Computed values

We ran r²SCAN on the Pt-Ni compound PtNi5 (space group P4/mmm) and found that its magnetization M is 0.67 μB/atom. When the Ba-Cu-In compound BaCu2In (space group R-3m) is calculated with rev-vdW-DF2 (remark: doubtful: it includes the strain energy of another functional's geometry), the E_form is -0.16 eV/atom. When the (11-20) facet of strontium tin germanide SrSn2Ge2 (space group P-3m1) (9.6 Å thick) is calculated with MS0 (remark: doubtful: it includes the strain energy of another functional's geometry), the surface energy γ is 0.56 J/m^2. When the copper silicide Cu2Si (space group P-62m) is calculated with GGA-PBEsol, the near-Fermi-level density of states (DOS, window half-width ≈ 0.4 eV) is 0.263 states/eV per atom. When the (0 0 1) facet of lead oxide PbO2 (space group Pnma) (14.1 Å thick) is calculated with DFT-LDA (remark: doubtful: the cells may differ in a second way, such as a distortion that only some of them made, so their differences needn't come from the stated change), the IP is 8.19 eV. We ran r²SCAN on Ti2SiWC4 (space group Cm) and found that its length of lattice vector a is 5.598 Å, its lattice parameter b is 3.233 Å, its lattice parameter c is 10.89 Å, its density is 5.993 g cm⁻³, its mean NN distance is 1.972 Å and its average distance between Si and its 4 nearest neighbours is 1.939 Å. We ran r2SCAN+rVV10 on Cd substituting for In in Mg2AgInTe4 (space group I-42m) (1 in 5) and found that its ΔE_sub is 0.94 eV. When the (110) surface of Ba2LaRhO6 (space group Fm-3m) (6.0 Å film) is calculated with r²SCAN, the mean NN distance is 2.134 Å, the height difference between the highest and lowest nuclei in the film is 4.799 Å and the closest atom–atom distance is 1.829 Å. We ran GGA-PBEsol on a neutral C vacancy (next to 4 Ta and 1 Ti) in Ta3TiC3Si (space group Cm) (24-atom cell) and found that its near-Fermi-level density of states (DOS, window half-width ≈ 0.4 eV) is 0.389 states/eV per atom. We ran GGA-PBEsol on In substituting for Tl in PdTl2F6 (space group P-3m1) (1 in 6) and found that its ΔE_sub is 0.29 eV. When the (0 0 1) facet of Ti-Sn compound Ti2Sn (space group Pnma) (4.3 Å thick) is calculated with GGA-PBEsol, the surface energy γ is 1.80 J/m^2. When the (1 0 1) facet of Ca-Pd-Ag compound Ca5PdAg4 (space group P4/mmm) (7.1 Å thick) is calculated with optB88-vdW, the electron work function is 3.31 eV. When Co_Mn (site 1 of 2) in bismuth indium manganese oxide BiInMn2O6 (space group R3) (1 out of 8) is calculated with TM (remark: doubtful: it includes the strain energy of another functional's geometry), the ΔE_sub is 1.63 eV. We ran GGA-PBEsol on the (1 1 0) facet of Hg2SSe (space group I-42d) (8.5 Å thick) and found that its IP is 5.40 eV. We ran SOGGA on a (110)-oriented slab of Hf-Pt-Pb compound HfPtPb (thickness ~11 Å, Ge replacing the outermost Pb atoms) and found that its electron work function is 4.08 eV. We ran HSE on the (1 0 0) facet of Mg2ZnS2Se (space group Cmc2_1) (17.9 Å thick) and found that its computed band gap Eg is 3.81 eV.